First-principles data

| formula | space group | system | method | remark | result |
|---|---|---|---|---|---|
| amorphous InGaZnO4 (cooled at 3 K/ps) | - | Ga atom (bonded to 4 O; to 5 O without the defect; 2.44 Å from the defect) at an O vacancy (charge +2; the missing O was bonded to 1 In and 2 Ga; nearest metals Ga at 2.4 Å, Zn at 2.7 Å, Ga at 2.7 Å, In at 2.8 Å and Zn at 2.8 Å) | LAK on r2SCAN geometries | such values missed their lab check; a learned potential made the glass; the sign means little, as η is near 1 | quadrupole coupling C_Q of ⁷¹Ga -14.0 MHz |
| quartz (SiO2) | P3221 | Hf(Si)-V(Si) associate, in the q = 0 charge state | r2SCAN | such values missed their lab check | initial-state O 1s binding-energy shift from the perfect crystal (one atom 3.8 Å from the defect's centre) 0.35 eV; initial-state O 1s binding-energy shift from the perfect crystal (one atom 3.9 Å from the defect's centre) 0.16 eV; initial-state Si 2p binding-energy shift from the perfect crystal (one atom 4.0 Å from the defect's centre) -0.35 eV |